Calculated properties

| Formula | Symmetry | System | Method | Remark | Bader charge of the Gd atom (defect charge +2) [e] |
|---|---|---|---|---|---|
| bixbyite In2O3 | Ia-3 | Gd on In's site, on the 24d site with 6 O neighbours at a mean 2.19 Å | DFT (r2SCAN) | this charge state isn't settled | 2.16 |